Ga$_4$V$_2$Zr (space group I4/mmm, tetragonal) was studied in LDA, where its volume equals 14.7 Å³/atom. ZnCo2Ga (space group Fm-3m) was studied in PET-OMat-S (machine-learned potential), where its volume equals 11.9 Å³/atom. Cu$_3$Ge (copper germanide) (space group Pm$\bar{3}$m, cubic) was studied in SevenNet-0 (machine-learned potential), where its volume equals 12.7 Å³/atom. Within LDA, In$_4$AsBi$_3$ (space group R3m, rhombohedral) is found to have a volume of 34.7 Å³/atom.